Fe$_2$IrRh$_3$Pt$_3$ (Cm) (under biaxial strain of +1.5% in the (010) plane, other dimensions fixed) was studied in DFT-PBEsol (remark: not the ground state), where its net spin moment equals 0.73 Bohr magnetons per atom.